DFT results

a learned potential, which relaxed it where DFT didn't run on Mn2C3N3 (R-3) finished: MLIP equilibrium volume V_0 = 12.45 A^3/atom, formation energy E_f from a purely MLIP-based relaxation = 0.126 eV/atom, MLIP E_hull (MLIP-relaxed structure) = 336 meV atom⁻¹
a learned potential, which relaxed it where DFT didn't run on C3Cs2O7 (P2_1) finished: MLIP equilibrium volume V_0 = 17.88 A^3/atom, formation energy E_f from a purely MLIP-based relaxation = -1.669 eV/atom, MLIP E_hull (MLIP-relaxed structure) = 53 meV atom⁻¹
a learned potential, which relaxed it where DFT didn't run on BGe3Sc2Zr3 (P6_3/mcm) finished: MLIP equilibrium volume V_0 = 17.62 A^3/atom, formation energy E_f from a purely MLIP-based relaxation = -0.892 eV/atom, MLIP E_hull (MLIP-relaxed structure) = 32 meV atom⁻¹
a learned potential, which relaxed it where DFT didn't run on barium lead iron oxide BaPbFe2O6 (C2/m) finished: MLIP equilibrium volume V_0 = 15.57 A^3/atom, formation energy E_f from a purely MLIP-based relaxation = -1.753 eV/atom, MLIP E_hull (MLIP-relaxed structure) = 99 meV atom⁻¹
the learned potential PET-MAD, at its own relaxed structure and not DFT's run on CsAl2F7 (P4/mmm) finished: MLIP equilibrium volume V_0 = 13.89 A^3/atom, formation energy E_f from a purely MLIP-based relaxation = -3.686 eV/atom, MLIP E_hull (MLIP-relaxed structure) = 60 meV atom⁻¹
the learned potential PET-OMATPES, at its own relaxed structure and not DFT's run on As2MnO5 (C2) finished: MLIP equilibrium volume V_0 = 15.99 A^3/atom, formation energy E_f from a purely MLIP-based relaxation = -1.488 eV/atom, MLIP E_hull (MLIP-relaxed structure) = 53 meV atom⁻¹